First-principles data

[GW (G0W0 from HSE06)] LiSrAs in Pnma: calculated band gap Eg = 2.0 eV
[hybrid DFT (HSE06)] Al2BP2As (100) in I-4m2, film 7.3 angstroms in thickness: calculated band gap Eg = 0.8 eV
[DFT (r2SCAN)] ordered LaIn0.25Ga0.75 (11-20) in R-3m, film 13.3 angstroms in thickness: calculated band gap Eg = 0.0 eV
[HSE06@PBE] Mo4Se3Te5 in Cm: calculated band gap Eg = 1.0 eV